At the DFT (r2SCAN) level, URuS3 in Pnma shows a conduction-band effective mass of 5.30 m_e.

At the r2SCAN+rVV10 level, CaRhBi2 in Cmcm shows a density of states at the Fermi energy of 0.30 per eV per atom.

At the DFT (r2SCAN) level, CaHf2N3 in P63/mmc shows a volume per atom of 12.5 Å³/atom.

At the DFT (r2SCAN) level, Pd5PtAg6 in Immm shows a Pd 4d orbital occupancy per atom of 9.5, an occupied Pd 4d band center relative to the Fermi level of -2.01 eV, a Pt 5d orbital occupancy per atom of 9.2, an occupied Pt 5d band center relative to the Fermi level of -2.23 eV, an Ag 4d orbital occupancy per atom of 9.8 and an occupied Ag 4d band center relative to the Fermi level of -4.34 eV.

According to r2SCAN+rVV10, CsGdS2 in P63/mmc has a ⟨μ_spin(Gd)⟩ including induced moments of 7 μB.

According to DFT (r2SCAN), FeNiPt in Amm2 has a bulk modulus K of 213 GPa.

According to DFT (r2SCAN), Cu2Au5Ga2 in C2/m has a bulk modulus K of 123 GPa.

At the DFT (r2SCAN) level, Pt8Cu3B2 in C2/m shows a closest Pt–B contact distance of 2.03 angstrom and a closest Pt–Cu contact distance of 2.59 angstrom.

According to DFT (r2SCAN), LaFe2GeSi in I4mm has a ρλ product along the least favorable axis of 22.3 ×10⁻¹⁶ Ω m² and a degree of transport spin polarisation of 73 %.

At the r2SCAN+U level, La3FeO6 in Cmc21 shows a m_e*[100] of 6.7 m_e, an electron effective mass along [010] of 9.0 m_e and a m_e* along c of 11 m_e.

At the DFT (r2SCAN) level, Na4Rh3IrS8 in R-3m shows a calculated band gap of 1.04 eV.

At the DFT (r2SCAN) level, In2Sn in R-3m shows an In 5s orbital occupancy per atom of 1.3, an occupied In 5s band center relative to the Fermi level of -4.81 eV, an In 5p orbital occupancy per atom of 1.7, an occupied In 5p band center relative to the Fermi level of -3.49 eV, a Sn 5s orbital occupancy per atom of 1.4 and an occupied Sn 5s band center relative to the Fermi level of -6.75 eV.